TiN [Fm-3m], ordered alloy with Co on 1 of 8 Ti sites, neutral Ti7CoN8 cell of symmetry Fm-3m, in tension along [100], other stresses relaxed by r²SCAN → strain energy (at 1% tensile strain) 1.4 meV/atom, strain energy (at 2.5% tensile strain) 8.4 meV/atom, strain energy (at 5% tensile strain) 30.4 meV/atom, strain energy (at 7.5% tensile strain) 62.4 meV/atom, strain energy (at 10% tensile strain) 101.4 meV/atom, strain energy (at 12.5% tensile strain) 144.6 meV/atom